DFT results

AgNbRu2 (P4/mmm, tetragonal)
functional: PBEsol
E_form: 0.11 eV per atom

delafossite CuFeO2
functional: RPA@r2SCAN
E_form: -1.25 eV per atom
lab value: formation enthalpy = -512.9 kJ/mol (298 K)

In4IrPt3Sr2 (P-4m2, tetragonal)
functional: LDA
remark: doubtful: it includes the strain energy of another functional's geometry
E_form: -0.56 eV per atom

HfCo7 (P-6m2)
functional: BLYP
remark: doubtful: it includes the strain energy of another functional's geometry
E_form: 0.01 eV per atom

W2MoSe3STe2 (P1), P1 order with 46% unlike pairs
functional: r2SCAN+D3(BJ)
E_form: -0.53 eV per atom

Al4NSb3 (Cm, monoclinic)
functional: SevenNet-l3i5 (machine-learned potential)
E_form: -0.15 eV per atom

Cd3Pb2Se4Te (R3m, rhombohedral)
functional: HSE06
E_form: -0.57 eV per atom

WRuNi2 (I4/mmm)
functional: r²SCAN
E_form: 0.01 eV per atom

CaPdSb (P6_3/mmc, hexagonal)
functional: PBEsol
E_form: -0.86 eV per atom

GdGeRu2Si (I4mm, tetragonal)
functional: r²SCAN
E_form: -0.82 eV per atom

VRu (Imma)
functional: RPA@r2SCAN
E_form: -0.24 eV per atom

BaNiSe2O8 (R-3)
functional: BLYP
remark: doubtful: it includes the strain energy of another functional's geometry
E_form: -0.94 eV per atom

BaCuO2 (Cmmm, orthorhombic)
functional: r²SCAN
E_form: -1.75 eV per atom

C14H4I6N4 (P-1, triclinic)
functional: LDA
remark: doubtful: it includes the strain energy of another functional's geometry
E_form: 0.08 eV per atom

CoGa5Sc (P4/mmm, tetragonal)
functional: r²SCAN
E_form: -0.45 eV per atom

Hg5Se5SnTe (Pmm2, orthorhombic)
functional: PBEsol
E_form: -0.15 eV per atom

Al3CoNi2Ru2 (R3m, rhombohedral)
functional: LDA
remark: doubtful: it includes the strain energy of another functional's geometry
E_form: -0.44 eV per atom

Al2Ga2N3Sb (R3m, rhombohedral)
functional: HSE06
remark: doubtful: it includes the strain energy of another functional's geometry
E_form: -0.58 eV per atom

AsBr2SbSr4 (P2_1/m, monoclinic)
functional: AM05
remark: doubtful: it includes the strain energy of another functional's geometry
E_form: -1.64 eV per atom

Hg2Zn2STe3 (R3m)
functional: PET-OMAD-S (machine-learned potential)
E_form: -0.25 eV per atom

BeGe2P4Sn (I-4, tetragonal)
functional: r²SCAN
E_form: 0.03 eV per atom

SrMoSe3 (Pm-3m)
functional: PBEsol
E_form: -0.72 eV per atom

BiScZr (P4/nmm, tetragonal)
functional: HSE06
E_form: -0.61 eV per atom

Co2IrNi2 (C2/m, monoclinic)
functional: PET-OMat-S (machine-learned potential)
E_form: 0.03 eV per atom

ScRhSi (Pnma)
functional: r2SCAN+SOC
E_form: -1.18 eV per atom

Pb3S3Se2Zn2 (R-3m, rhombohedral)
functional: r²SCAN
E_form: -0.59 eV per atom

O6Pb2TiZr (Pmm2, orthorhombic)
functional: r2SCAN+rVV10
remark: doubtful: it includes the strain energy of another functional's geometry
E_form: -2.72 eV per atom

AgB2Ba2O6 (C2/m, monoclinic)
functional: vdW-DF2
remark: doubtful: it includes the strain energy of another functional's geometry
E_form: -2.59 eV per atom

FeIr2NiTa2Zn2 (P-4m2, tetragonal)
functional: PET-OMat-S (machine-learned potential)
E_form: -0.37 eV per atom

NbRb2S4V (P-6m2, hexagonal)
functional: r²SCAN
E_form: -1.24 eV per atom

Hg2Mg2SeTe3 (P3m1, trigonal)
functional: PBEsol
E_form: -0.48 eV per atom

BaCa2S8Sr (P422, tetragonal)
functional: PBEsol
E_form: -1.44 eV per atom